Computed values

Crystal; Space group; Case; Functional; Remark; Net p spin on the atom (in its PAW sphere) [electrons]
monoclinic hafnium oxide; P21/c, No. 14; Ba_Hf-Va_O complex, charge +1, spin 1/2, on the O site with 3 Hf at a mean 2.08 Å, about C1 symmetry, nucleus: O with 3 Hf at 2.05 to 2.18 Å and 1 O at 2.31 Å, 2.31 Å from the atom with the most spin; HSE06; this charge is never the stable one; 0.201
wurtzite AlN; P63mc; O on N's site next to O on N's site, charge +1, spin 1/2, about Cs symmetry, nucleus: O with 4 Al at 1.87 to 2.00 Å, part of the defect, 2.0 Å from the atom with the most spin, mean of 2 alike; HSE06; this charge is never the stable one; 0.043
alpha-quartz silica; -; Ge_Si-S_O complex, charge -1, spin 1/2, about C1 symmetry, nucleus: O with 2 Si at 1.60 to 1.62 Å, 4.24 Å from the atom with the most spin; HSE06; a lower, rearranged state exists; 0.004
h-boron nitride; -; B_N-B_N complex, at the measured lattice, charge -1, spin 1/2, about Cs symmetry, nucleus: N with 3 B at 1.38 to 1.43 Å, 2.53 Å from the atom with the most spin; HSE06; -; -0.004
rutile SnO2; P42/mnm; vanadium (V, which isn't a vacancy) on Sn's site, charge 0, spin 1/2, about D2h symmetry, nucleus: O with 1 V at 1.97 Å and 2 Sn at 2.08 Å, 1.97 Å from the atom with the most spin, mean of 4 alike; HSE06; -; -0.014
HfZrO4; Pc; Cr on Hf's site, polar orthorhombic phase, Hf and Zr in alternate (001) planes, charge -2, spin 2, about C1 symmetry, nucleus: O with 1 Hf at 2.01 Å, 1 Cr at 2.09 Å and 1 Zr at 2.11 Å, 2.09 Å from the atom with the most spin; HSE06; -; -0.007
alpha-Al2O3; R-3c; La on Al's site next to a vacancy of O, charge +1, spin 1/2, about C1 symmetry, nucleus: O with 4 Al at 1.87 to 1.98 Å, 3.3 Å from the atom with the most spin; HSE06; -; 0.028
monoclinic ZrO2; P21/c; Ru on Zr's site, charge +1, spin 3/2, about C1 symmetry, nucleus: O with 1 Ru at 2.04 Å and 3 Zr at 2.19 to 2.34 Å, 2.04 Å from the atom with the most spin; HSE06; -; 0.055